First-principles data

* Pt₇Sr₃Si₂ in R3̄m, rhombohedral: r2SCAN calculated energy band gap 0.00 eV
* CoSr₂BaO₅ in I4/mcm, tetragonal: HSE06 calculated energy band gap 1.82 eV
* CuAsTe₂ in Pnma, orthorhombic: HSE06 calculated energy band gap 0.70 eV
* C5H6N4O3 in P21/c: r2SCAN+rVV10 calculated energy band gap 1.67 eV
* InZnCaSr in F4̄3m, cubic: r2SCAN calculated energy band gap 0.00 eV
* CsRuInH6 in P312: HSE06 calculated energy band gap 3.34 eV
* InRhFeHf in F4̄3m, cubic: HSE06 calculated energy band gap 0.00 eV
* SnGaBa in P6̄m2, hexagonal: r2SCAN calculated energy band gap 0.00 eV